fragmentation of adsorbed Ti(CH3)Cl3 into adsorbed Ti(CH2)Cl3 and one hydrogen adatom on the Si-terminated (111) face of C54 TiSi2 precovered with titanium at an areal density of 17.6 atoms/nm², surface cell area 1.36 nm² by harmonic transition-state theory on optB88-vdW//rev-vdW-DF2 (remark: the same calculation in rev-vdW-DF2 missed its lab check on clean surfaces' barriers; the program warned about an electronic state; it may split as it lands; may be too fast, as any rise to the separated fragments isn't counted) => log10 k_f(200 °C) in s⁻¹ 9.3, log10 k_f(300 °C) in s⁻¹ 9.9, log10 k_f(400 °C) in s⁻¹ 10.3
non-crystalline Ga-Zn oxide of metal composition Ga:Zn = 1:1, O atom (bonded to 2 Ga and 1 Zn; 2.73 Å from the defect) at an O vacancy holding two H (charge +2; as one H on metal and a hydroxyl; the missing O was bonded to 2 Ga and 1 Zn; nearest metals Ga at 1.5 Å, Zn at 2.4 Å, Ga at 2.5 Å, Zn at 3.1 Å and Zn at 3.3 Å) by HSE06 on r2SCAN geometries (remark: such values missed their lab check; a learned potential made the glass) => ¹⁷O quadrupolar coupling constant C_Q 4.54 MHz
bare Mo(110), band of the umbrella of CH3 bonded to three Mo (mixed with the antisymmetric deformation of CH3 bonded to three Mo; one mode per cell) at the reacting site before the step Me* → CH2* + H* (earlier: Me is adsorbed alone), 1.1 nm² cell by rev-vdW-DF2 (remark: not checked against measurements) => infrared intensity per cell for polarization perpendicular to the surface 15 km/mol
thermal ALD W on W(110), pulse sequence WCl5 → HI → H2, doses: 10 Pa for 2 s then 100 Pa for 10 s then 100 Pa for 10 s, with 5 s purges by a mean-field microkinetic model on optB88-vdW//rev-vdW-DF2 (worse than guessing on published processes) (remark: this model missed its lab check; depends on steps whose barriers are unknown; self-limited growth) => net W loading per cycle at T = 100 °C 0.22 atoms/nm², net W loading per cycle at T = 300 °C 0.56 atoms/nm², net W loading per cycle at T = 400 °C 0.92 atoms/nm²
perovskite-phase BaTiO3 with Y occupying 1 of the Ba sites and Al occupying 1 of the Ti sites in 8 formula units, one fully relaxed SQS supercell, Cm symmetry, a_pc ≤ b_pc ≤ c_pc by DFT-LDA (remark: the same calculation in r2SCAN+rVV10 missed its lab check; the cell is polar, so this may be a frozen ferroelectric's response) => ω_soft (E ∥ a) 57 cm⁻¹, polar soft-mode frequency ω_SM along b 57 cm⁻¹, soft-mode wavenumber along c 75 cm⁻¹, proportion of the ionic dielectric response along a arising from the soft phonon 0.36, soft-mode share of the b-axis lattice permittivity 0.36, fraction of the c-axis ionic permittivity due to the soft mode 0.16
bare Si0.5Ge0.5(100), with buckled dimers (p(2×2)), surface Si atom (bonded to 2 Si and Ge, and to Cl of the adsorbate; 0.7 Å below the adsorbate-free surface's top heavy atom) beside intact adsorbed HfCl4, coverage 0.82 per nm² by PBEsol ΔSCF on r2SCAN+rVV10 geometries (remark: its lab check passed, but had no case like this; one random arrangement of the alloy) => Si 2p3/2 core ionization energy (relative to the vacuum level of the surface with no adsorbate, calibrated using one experimental peak) 104.89 eV, Si 2p3/2 core-level shift with respect to the substrate line 0.60 eV
amorphous In-Ga-Zn-O (In:Ga:Zn = 2:1:3), Ga atom (bonded to 4 O; 2.90 Å from the defect) at an O vacancy holding two H (charge 0; as two H on metals; the missing O was bonded to 2 In and 2 Zn; nearest metals In at 2.2 Å, In at 2.2 Å, Zn at 2.4 Å, Zn at 3.1 Å and Zn at 3.1 Å) by r2SCAN meta-GGA (remark: not checked against measurements; a learned potential made the glass; with the core hole its sign may differ) => initial-state gallium 1s core-electron binding energy minus its mean value in the film without defects 0.28 eV, initial-state ΔBE(Ga 1s) vs. the same atom without the defect -0.04 eV
gaseous RuBr2, name: ruthenium dibromide by binary-encounter-Bethe (BEB) theory on G0W0 levels//ωB97X-D3(BJ) (remark: not checked against measurements) => peak total electron-impact ionisation cross-section 14.2 Å², electron impact energy at maximum σ_ion 64 eV
cubic gallium monoarsenide, (S_{As} + V_{As}) complex, M_tot = 1 μ_B at q = +1, M_tot = 0 μ_B at q = 0 by HSE06 hybrid DFT (remark: one charge is never the lowest (negative U); other motions may carry the capture; one vibration describes it poorly; from an extrapolated curve; such barriers missed their lab check, and real ones can be far lower) => non-radiative electron-capture barrier by Marcus theory, starting from charge state +1 0.21 eV
monoclinic AuAl [No. 11], (N_{i} + V_{Al}) complex, vacancy on the 2e Al site whose nearest neighbor is Au at 2.59 Å, in a hole beside the vacant site, cell with β = 92° by PBEsol + defect scattering theory (remark: not checked against measurements; only metastable, as the same atoms are lower as a pair) => orientationally averaged specific residual resistivity (dilute limit) 32.3 μΩ cm per at.%
amorphous HfO2 with 6.7 F per nm², O atom (bonded to C, and to Hf of the surface; accepting an H bond from O) of intact adsorbed acetylacetone (enol), coverage 0.84 per nm² by PBEsol ΔSCF on r2SCAN+rVV10 geometries (remark: not checked against measurements; one small patch, and a learned potential made the glass; the surface is metastable, as it has a lower form) => O 1s core-electron binding energy (CEBE) shift referenced to O attached to C in an isolated Hacac molecule 1.08 eV
gaseous SiMe2, name: dimethylsilicon by binary-encounter-Bethe (BEB) theory on G0W0 levels//ωB97X-D3(BJ) (remark: not checked against measurements) => electron impact energy at maximum σ_ion 62 eV
hexagonal La2O3 [P-3m1], Cr on La's site, charge 0, spin 3/2, about Cs symmetry by r2SCAN on HSE06 geometries => sum of Cr atomic spin populations 2.73 electrons, sum of La atomic spin populations 0.05 electrons, sum of O atomic spin populations 0.22 electrons
antimonselite (diantimony triselenide), W_{Sb} center, Wyckoff position 4c, coordinated by 5 Se at an average distance of 2.84 Å, most favourable growth conditions, Δμ_W = -0.88 eV and Δμ_Sb = 0 eV relative to the elemental phases by r2SCAN+rVV10 with HSE06 band edges (remark: not checked against measurements) => E_f(q = -1, E_F = E_VBM) 3.62 eV, E_f(q = -2, E_F = E_VBM) 4.82 eV
CH2CHCHC(ads) → CHCHCHC(ads) + H(ads) on Al/Cu-terminated θ-CuAl2(101) by rev-vdW-DF2 (remark: this method missed its lab check; the surface itself rearranges) => activation energy from the adsorbed reactant 1.06 eV
amorphous In-Ga-Zn-O (In:Ga:Zn = 1:1:2), O atom (bonded to 2 In and 2 Zn at 2.06 to 2.33 Å), non-defective cell, melt-quench realization 7 by r2SCAN with semicore states (remark: such values missed their lab check; a learned potential made the glass) => ¹⁷O quadrupolar coupling constant C_Q -2.21 MHz
the gas-phase dissociation SeH(OSiMe3) → SeH + OSiMe3 by CCSD(T)//ωB97X-D3(BJ) (remark: not checked against measurements) => 0 K bond dissociation energy 2.74 eV
amorphous Ta2O5 network, reaction Ta-O + CH3OH → Ta-OCH3 + H-O of one molecule with one Ta-O bond, breaking one 1.9 Å bond, chosen for its low saddle-point energy, between an attacked Ta with 6 O ligands and a leaving O linking 2 Ta at an angle of 130° by r2SCAN on r2SCAN+rVV10 geometries (remark: not checked against measurements; a learned potential made the glass; other bonds change too; the search is unsure in glasses with a metal) => energy of the pre-reaction complex relative to the gas-phase molecule and the bare glass 0.16 eV
4H-carborundum [No. 186], (Mg_{Si} + O_{C}) complex, lowest-energy structure taken separately for each charge by HSE06 hybrid DFT (remark: not checked against measurements) => V_rel (q = +1, E_F = VBM) 4.3 Å3, relaxation volume (charge state +1, electron reservoir at the CBM) 4.6 Å3, formation energy shift per percent of tensile biaxial (001) strain, q = +1, at E_F = E_V -153 meV/%, dE_f/dε for uniaxial stress ∥ [100] (ε > 0 in tension, q = +1, E_F = E_VBM, min. over orientations) -89 meV/%, strain coefficient of the formation energy (tension positive) for uniaxial loading along [100] with free lateral relaxation, most positive over orientations, charge +1, Fermi level at E_V -16 meV/%
Ga(CH3)3 adsorbed on the clean TiC(100) surface, molecularly adsorbed at 0.82 per nm² by r2SCAN+rVV10 (remark: at best metastable, as a reacted form is lower in r2SCAN+rVV10) => shortest interfacial C-Ti bond, adsorbate C to substrate Ti 2.67 Å, shortest interfacial Ga-C bond, adsorbate Ga to substrate C 2.12 Å, largest change in Ga–C bond distance upon adsorption 0.065 Å
amorphous In-Ga-Zn-O (In:Ga:Zn = 10:1:1), O atom (bonded to 3 In; 3.73 Å from the defect) at an O vacancy (charge +2; the missing O was bonded to 3 In and 1 Ga; nearest metals Ga at 2.0 Å, In at 2.3 Å, In at 2.4 Å, In at 2.9 Å and In at 3.5 Å) by r2SCAN meta-GGA (remark: not checked against measurements; a learned potential made the glass; includes a lasting rearrangement of the glass; without the cell's charged background, about 0.2 eV higher per unit of positive charge; with the core hole its sign may differ) => initial-state oxygen 1s core-electron binding energy minus its mean value in the film without defects -1.15 eV, initial-state ΔBE(O 1s) vs. the same atom without the defect -0.17 eV
clean (110) face of TiO2 in the rutile structure, Cl atom (in Cl3Si; bonded to Si; Cl-Si 2.01 Å; one of 2 alike) of the adsorbed product of the step Si2Cl6 → SiCl3* + SiCl3* (SiCl3 = trichlorosilyl), at a coverage of 0.87/nm² by r2SCAN on r2SCAN+rVV10 geometries (remark: the product may have lower forms) => Bader atomic charge q(Cl) in the electronic ground state -0.71 e, Bader charge on Cl in the core-hole state, including the charge of the hole 0.04 e, adsorbate's uptake of Bader electrons in response to core ionisation (overstates the charge transfer) 0.18
CoSi2(110) slab with one Ti atom substituted at the Co site 1.9 Å below its Co/Si-terminated surface, Ti does not stay on-site when relaxed by BEEF-vdW on rescaled rev-vdW-DF2 geometries (remark: the same calculation in rev-vdW-DF2 missed its lab check on pure metals; metastable, as the impurity lies lower away from the site) => ΔE for host + Ti(s) → host with Ti replacing one Co + Co(s, ferromagnetic) 1.24 eV
Si(111) slab with Br surface coverage of 3.9 atoms per square nanometre, built from the bare (2×2) surface with adatoms and rest atoms, reaction HBr(g) → Br(surface) + 1/2 H2(g), 1.53 nm² surface cell by r2SCAN+rVV10 (remark: this method missed its lab check on metals) => mean energy change of the reaction on going from zero to this coverage -1.90 eV